{"compound": "2H-AlN", "system": "germanium on the aluminum site neighboring silicon on the aluminum site (Ge(Al)–Si(Al)), charge -1, spin 1/2, about Cs symmetry, nucleus: Al with 4 N at 1.87 to 1.90 Å, 5.12 Å from the atom with the most spin, mean of 2 alike", "method": "HSE06", "remark": "this charge is never the stable one; the isotropic part lacks core polarization", "a_iso(²⁷Al) [MHz]": 17.6, "²⁷Al anisotropic hyperfine constant b (A∥ = a + 2b) [MHz]": 1.10}
{"compound": "α-Al2O3", "system": "chlorine on the oxygen site neighboring fluorine on the oxygen site (Cl(O)–F(O)), charge -1, spin 1/2, about C1 symmetry, nucleus: Al with 5 O at 1.83 to 2.14 Å, 2.48 Å from the atom with the most spin", "method": "DD-PBE0 on HSE06 geometries", "remark": "this charge is never the stable one; the isotropic part lacks core polarization", "a_iso(²⁷Al) [MHz]": 417, "²⁷Al anisotropic hyperfine constant b (A∥ = a + 2b) [MHz]": 17.2}